First-principles data

- uncovered (111) face of copper, Cd atom (in CH3Cd; bonded to C, and to 3 Cu of the surface) of reacted CdMe2 (split into CH3Cd (on Cu) and CH3 (on Cu)), surface coverage 1.14 nm⁻²: PBEsol ΔSCF on r2SCAN+rVV10 geometries (remark: its lab check passed, but had no case like this; its calibration, in a metal, may not carry over; other products may be lower) BE(Cd 3d5/2) relative to the Fermi edge with single-line experimental calibration 404.72 eV